Crystal & Symmetry & Case & Functional & Remark & Result \\
\hline
Pb2CaBr2Cl4 & Cm & - & DFT (LDA) & doubtful: it includes the strain energy of another functional's geometry & formation energy -1.67 eV/atom \\
InSc4C2S & P-6m2 & - & DFT (r2SCAN) & - & lattice constant a 3.399 Å; lattice constant c 13.63 Å; density 4.271 g/cm³; mean distance to the nearest neighbour 2.469 Å \\
AuAgMg4Eu2 & Amm2 & - & PBEsol+U & - & density of states within about 0.4 eV of the Fermi level 0.533 states/eV per atom; spin polarisation near the Fermi level 4.54 %; largest spin moment on one atom 6.770 μB \\
CoKO2 & P4/nmm & under biaxial strain of +2% in the (001) plane, other dimensions fixed & B3LYP & not the ground state; without LO-TO splitting & highest zone-center phonon frequency 777 cm-1 \\